formula & symmetry & case & functional & remark & ionization energy [eV] \\
\hline
MgTi3O6 & R-3 & (11-20) surface, 10.3 Å film & r2SCAN+rVV10 & - & 4.16 \\
Rb2SnZn2Te4 & C2/m & (010) surface, 6.7 Å film & HISS+SOC & - & 3.55 \\
Hf3 S2 Se8 Zr2 & Cm & 2D slab, layer count 1 & DFT (LDA) & - & 5.96 \\
CsInBr3 & P-1 & (001) surface, 8.7 Å film & DFT-HSE06 & - & 6.26 \\
Cr1 F8 Mn2 Sr1 & Cmmm & (010) slab, d$_{slab}$ = 11.1 Å & r2SCAN+rVV10 & not the ground state & 4.17 \\
K3BP2 & C2/c & (110) surface, 6.2 Å film & DFT (LDA) & - & 3.06 \\
Al1 Bi1 Te3 & P2$_{1}$/m & (001) slab, d$_{slab}$ = 21.4 Å & DFT (LDA) & - & 4.35 \\
avogadrite (potassium tetrafluoroborate) & Pnma & (001) slab, d$_{slab}$ = 10.5 Å & DFT-PBEsol & - & 8.82 \\